Simulation summary

[DFT (r2SCAN)] Ba4ZnAg3Pb4 in Imm2, orthorhombic (remark: doubtful: it includes the strain energy of another functional's geometry): energy of mixing from BaZnPb and BaAgPb in the P63/mmc structure = -0.578 meV/atom